{"compound": "IrRhZnSn", "space_group": "F-43m", "method": "r2SCAN", "volume [Å³ per atom]": 15.1}